First-principles data

bare W(110) surface, reaction Mo(MeCp)(CO)2(NO) → O* + C8H7MoNO2* (Mo(MeCp)(CO)2(NO) = dicarbonyl(methylcyclopentadienyl)(nitrosyl)molybdenum) at a full inhibitor layer of (dimethylamino)trimethylsilane (bound by SiMe3(NMe2) → SiC5H14N* + ½ H2; 2.0 per nm²), less one molecule per cell,, A = 1.48 nm², P = 10 Pa
functional: transition-state theory on rev-vdW-DF2//r²SCAN+rVV10
remark: not checked against measurements; an upper limit; with estimated vibrations
log10 of the reaction probability per collision (250 °C): 0.0

the gas-phase reaction CH3C(O)OH + Si(OCH3)(OSiH3)3 → CH3OH + Si(OSiH3)3(OC(O)(CH3)), second reactant: a molecular model of a methoxy group; surface modeled: silica
functional: transition-state theory with Eckart tunneling on ωB97M-V//ωB97X-D3(BJ)
remark: not checked against measurements
log10 of the reaction probability per collision (100 °C, high-pressure limit): -11.9
log10 of the reaction probability per collision (200 °C, high-pressure limit): -11.1
log10 of the reaction probability per collision (300 °C, high-pressure limit): -10.5
log10 of the reaction probability per collision (400 °C, high-pressure limit): -10.1